Relaxed structures from a DFT study of the aqueous cleavage of the Si-N bond of Si(CH3)2(NH2)-NHSiH3 (a cluster model of SiCN) by H3PO4 with H3O⁺; 3 further explicit waters, its parts already together

They can include metastable forms and fragments. Learned potentials proposed many of the starting structures.

The reactants' complex (2 C, 24 H, 2 N, 8 O, 1 P and 2 Si atoms, charge +1, singlet), relaxed in B3LYP-D4 in a continuum of water:
39
pbc="F F F"
C 2.755 0.549 -3.89
Si 2.336 -0.132 -2.226
C 3.265 -1.632 -1.681
N 2.908 1.184 -1.032
N 0.653 -0.285 -1.98
Si -0.699 0.542 -2.683
O -0.307 1.212 1.069
P 0.561 0.044 1.647
O 0.219 -0.132 3.172
O 0.145 -1.283 0.901
O 2.009 0.313 1.469
O -2.347 -1.929 1.303
O -2.786 0.766 0.641
O -3.828 1.428 3.138
O -2.264 -0.731 3.75
H 2.24 1.506 -4.075
H 3.841 0.724 -3.965
H 2.463 -0.159 -4.681
H 2.963 -1.926 -0.664
H 3.057 -2.473 -2.361
H 4.35 -1.444 -1.683
H 2.629 0.929 -0.053
H 2.489 2.102 -1.229
H 0.403 -0.84 -1.154
H -1.921 -0.249 -2.404
H -0.896 1.913 -2.143
H -0.498 0.663 -4.147
H -1.309 1.035 0.898
H 3.927 1.32 -1.036
H -3.558 2.287 3.502
H -0.814 -1.589 1.023
H -2.664 -2.836 1.177
H -2.445 -1.716 2.262
H -3.239 1.055 1.466
H -2.825 -0.212 0.674
H -0.742 -0.346 3.412
H -4.785 1.374 3.295
H -2.864 0.05 3.646
H -2.42 -1.082 4.64

The products' complex (2 C, 24 H, 2 N, 8 O, 1 P and 2 Si atoms, charge +1, singlet), relaxed in B3LYP-D4 in a continuum of water:
39
pbc="F F F"
C -1.814 0.944 1.925
Si -1.611 0.605 0.132
C -2.724 1.497 -1.028
N -1.945 -1.192 -0.088
N 2.38 -0.582 1.473
Si 2.329 0.889 2.555
O 1.352 2.366 -1.582
P 1.004 0.916 -1.495
O 2.131 -0.06 -1.244
O 0.19 0.527 -2.803
O -0.023 0.693 -0.282
O 1.394 -2.675 -1.256
O 0.242 -2.448 1.207
O -0.801 -1.922 -2.637
O 0.001 4.004 0.158
H -1.162 0.293 2.527
H -1.561 1.993 2.144
H -2.86 0.769 2.227
H -2.575 1.157 -2.064
H -2.527 2.579 -0.982
H -3.776 1.324 -0.748
H -1.289 -1.755 0.502
H -2.904 -1.465 0.159
H 1.559 -1.222 1.582
H 3.635 1.552 2.377
H 2.14 0.375 3.925
H 1.205 1.713 2.092
H -1.771 -1.505 -1.066
H 3.215 -1.158 1.647
H -0.165 -0.411 -2.831
H 2.101 -3.276 -1.534
H 1.77 -1.757 -1.297
H 2.39 -0.339 0.444
H 0.669 -2.728 0.36
H 0.196 -3.241 1.762
H -1.077 -2.417 -3.423
H -0.024 -2.401 -2.253
H 0.206 4.914 -0.099
H 0.499 3.443 -0.485

An intermediate (2 C, 24 H, 2 N, 8 O, 1 P and 2 Si atoms, charge +1, singlet), relaxed in B3LYP-D4 in a continuum of water:
39
pbc="F F F"
C 1.872 -0.655 -2.137
Si 0.339 -0.01 -1.294
C -1.206 0.506 -2.204
N -0.388 -1.851 -1.051
N 1.067 1.899 -1.256
Si 0.258 3.075 -0.166
O 2.43 0.198 1.843
P 1.04 -0.307 1.719
O 0.111 0.241 2.86
O 1.041 -1.871 1.786
O 0.314 0.125 0.406
O 3.714 1.653 -0.061
O -2.362 0.783 2.152
O -1.18 -3.073 2.205
O -2.78 -1.52 0.675
H 1.63 -1.503 -2.796
H 2.392 0.112 -2.728
H 2.574 -1.023 -1.369
H -1.104 1.461 -2.739
H -1.491 -0.269 -2.932
H -2.038 0.603 -1.488
H -0.563 -2.314 -1.947
H 0.243 -2.46 -0.522
H 1.082 2.242 -2.223
H 0.907 2.975 1.155
H 0.434 4.433 -0.729
H -1.179 2.745 -0.082
H -1.282 -1.829 -0.536
H -2.738 -0.663 1.159
H 0.146 -2.35 1.949
H -2.967 0.892 2.903
H 4.3 1.054 -0.547
H 3.304 1.094 0.644
H -0.841 0.449 2.604
H -2.425 1.612 1.648
H -1.847 -2.592 1.649
H -1.153 -3.977 1.856
H -3.722 -1.72 0.566
H 2.066 1.837 -0.971

An intermediate (2 C, 24 H, 2 N, 8 O, 1 P and 2 Si atoms, charge +1, singlet), relaxed in B3LYP-D4 in a continuum of water:
39
pbc="F F F"
C 0.687 -1.528 1.835
Si 0.963 0.149 1.043
C 0.097 1.646 1.761
N 2.635 0.469 2.136
N 1.924 0.306 -0.422
Si 1.295 0.813 -1.968
O -2.528 -0.251 -1.645
P -1.853 -0.795 -0.338
O -0.51 -0.129 -0.175
O -1.792 -2.327 -0.471
O -2.796 -0.549 0.877
O 0.074 -3.397 -1.74
O 2.492 -2.464 -1.026
O -2.644 2.378 -1.562
O -3.477 1.914 1.066
H 0.781 -2.325 1.083
H -0.337 -1.58 2.238
H 1.383 -1.751 2.657
H -0.143 2.356 0.954
H -0.859 1.335 2.212
H 0.68 2.179 2.527
H 3.362 -0.236 1.973
H 2.425 0.438 3.139
H 2.889 0.611 -0.289
H 2.481 1.255 -2.753
H 0.361 1.965 -1.893
H 0.645 -0.281 -2.724
H 3.065 1.384 1.959
H -3.073 0.434 1.012
H 3.13 -2.478 -1.756
H 0.977 -3.044 -1.499
H -0.028 -3.224 -2.69
H -0.988 -2.75 -1.012
H -2.586 0.755 -1.699
H 2.36 -1.506 -0.817
H -1.757 2.754 -1.695
H -3.222 2.845 -2.186
H -3.195 2.245 0.182
H -2.917 2.385 1.704

A reactant or product on its own (2 C, 10 H, 1 N, 4 O, 1 P and 1 Si atoms, singlet), relaxed in B3LYP-D4 in a continuum of water:
19
pbc="F F F"
C -0.109 -2.28 0.815
Si 0.163 -0.682 -0.061
C 1.84 -0.404 -0.778
N -1.06 -0.341 -1.269
O -0.098 0.534 1.104
P -0.776 1.95 1.107
O -1.464 2.279 2.367
O -1.682 1.975 -0.174
O 0.388 3.012 0.881
H -1.142 -2.349 1.192
H 0.58 -2.375 1.67
H 0.07 -3.125 0.13
H 1.897 0.588 -1.255
H 2.61 -0.454 0.009
H 2.07 -1.169 -1.537
H -1.889 -0.94 -1.269
H -0.731 -0.251 -2.233
H -1.555 1.116 -0.749
H 0.888 2.917 0.051
